Calculated properties

When gallium replacing silicon in 4H-SiC (4H polytype, charge 0, spin 1/2, on the hexagonal site of Si, about C1 symmetry, nucleus: C with 4 Si at 1.89 to 1.91 Å, 2.98 Å from the atom with the most spin) is calculated with DD-PBE0 on HSE06 geometries, the isotropic HFCC for ¹³C is 5.83 MHz, the axial component b of the carbon-13 hyperfine tensor (A∥ = a + 2b) is 8.18 MHz and the site spin magnetisation (Voronoi-cell integration) is 0.073 electrons.